Simulation summary

C54-TiSi₂(111) surface step SiH₂Cl₂(a) → SiH₂Cl(a) + Cl(a) (Si-terminated, 3.7 N(CH₃)₂/nm² preadsorbed), supercell area of 1.36 nm² / r²SCAN+rVV10//rev-vdW-DF2 (remark: the same calculation in rev-vdW-DF2 missed its lab check on clean surfaces' barriers; the layer rearranges into a higher form than its reference, and a lower one may exist) / reverse reaction barrier with respect to separately adsorbed products 1.05 eV / energy of the activated complex relative to the reactant in the gas phase 0.75 eV
elementary step SiH₄* + Cl* ⟶ SiH₃* + HCl* on Cl-precovered Mo(110) at 8.9 Cl per nm², supercell area of 1.12 nm² / RPBE//rev-vdW-DF2 (remark: the layer rearranges into a higher form than its reference, and a lower one may exist; a lower path, on which other bonds change too, may exist; only an estimate, as no saddle converged) / reverse reaction barrier with respect to separately adsorbed products 1.72 eV